Calculated properties

compound	symmetry	method	volumetric mass density [g/cc]	decomposition energy ΔE_d (compound minus competing phases) [meV atom⁻¹]
Ca2Mn3O8	C2/m	r²SCAN+U	4.13	-53